HSE06 run on CsKF2 (R-3m) finished: cell volume per atom = 23 A^3/atom
r²SCAN-L run on Hf2GaP (P63/mmc) finished: E_form = -0.8 eV per atom
PBEsol run on NaBaAgPbSe4 (I-4) finished: lowest q = 0 optical phonon frequency ν_opt (minus sign if imaginary) = 37.08 cm-1
revTPSS run on LaPt4Pd (F-43m) finished: N(E) within ~0.2 eV of E_F = 0.572 states/eV per atom